DFT results

Compound & System & Theory & Remark & Segregation energy at the most stable site, relative to a substitutional site in bulk Ru (negative = favorable segregation) [eV] \\
\hline
Sn at the [1$\bar{2}$10](20$\bar{2}$1) STGB in hcp Ru (tilt axis [1$\bar{2}$10], boundary plane (20$\bar{2}$1)) & one segregated atom for every 0.72 nm² of boundary & DFT (r2SCAN) & this method missed its lab check & -1.01 \\